According to HSE06, monoclinic potassium magnesium chromium fluoride K4MgCr2F11 [C2/c] has a computed energy band gap of 3.3 eV.

According to crystal optics for second-harmonic generation (r²SCAN's bands, shifted to HSE06's gap), tetragonal indium gallium phosphide In3GaP4 [I-42m] (wavelength: 2090) has a birefringence Δn at 2090 nm of 0.008.